- K2RhS2 (space group Immm): r2SCAN nearest neighbours (Rh–S) 2.35 Å, nearest neighbours (K–S) 3.25 Å
- LiEuBr4 (space group I41/a): r2SCAN+rVV10 nearest neighbours (Li–Br) 2.52 Å, nearest neighbours (Eu–Br) 2.99 Å
- ScCo4Ag (space group F-43m): r2SCAN nearest neighbours (Co–Co) 2.41 Å, nearest neighbours (Co–Ag) 2.84 Å, nearest neighbours (Sc–Co) 2.84 Å
- Na3Sr3SbAs2 (space group P-62m): r2SCAN+rVV10 nearest neighbours (Na–As) 3.02 Å, nearest neighbours (Na–Sb) 3.06 Å, nearest neighbours (Sr–As) 3.31 Å
- LiTl2Np3O12 (space group R-3m): r2SCAN nearest neighbours (Np–O) 1.80 Å, nearest neighbours (Li–O) 2.06 Å, nearest neighbours (Tl–O) 3.07 Å
- Ra2LuPaO6 (space group Fm-3m): r2SCAN nearest neighbours (Pa–O) 2.18 Å, nearest neighbours (Lu–O) 2.21 Å, nearest neighbours (Ra–O) 3.11 Å
- Ni2Mn3Ti(PO4)6 (space group P1): r2SCAN+U nearest neighbours (P–O) 1.49 Å, nearest neighbours (Mn–O) 1.86 Å, nearest neighbours (Ti–O) 1.86 Å, nearest neighbours (Ni–O) 2.01 Å
- RbSrTmBr6 (space group P-31c): r2SCAN+rVV10 nearest neighbours (Tm–Br) 2.76 Å, nearest neighbours (Sr–Br) 3.03 Å, nearest neighbours (Rb–Br) 3.37 Å